DFT results

LiRhS2 in P-3m1 was studied in r2SCANh, where its energy of hydrolysis to H2S equals 0.07 eV per H₂O.